DFT results

Ag8Au4Bi (Pmm2) | DFT-r2SCAN | per-atom electron population of the occupied Ag(4d) states 9.9 | centroid of the occupied Ag 4d PDOS (E_F = 0) -4.66 eV | per-atom electron population of the occupied Au(5d) states 9.8 | centroid of the occupied Au 5d PDOS (E_F = 0) -4.25 eV | per-atom electron population of the occupied Bi(6s) states 1.9 | centroid of the occupied Bi 6s PDOS (E_F = 0) -11.20 eV
C14H8Br2 (P21) | r²SCAN+rVV10 shifted to the HSE06 gap | n(0) 1.99 | ε_∞ 3.97 | refractive index at a wavelength of 589 nm 2.10 | birefringence Δn at long wavelengths 0.513 | 589 nm birefringence 0.633 | Abbe value 11
Nd7Co6Al7 (P4/mbm) | DFT-r2SCAN | total mag. moment w/o 4f contribution 0.00 μB per formula unit
Sr6RhAu (C2/m) | r²SCAN+rVV10 | L* 80 | CIELAB a* 3 | CIELAB b* 8 | CIELAB chroma C* 8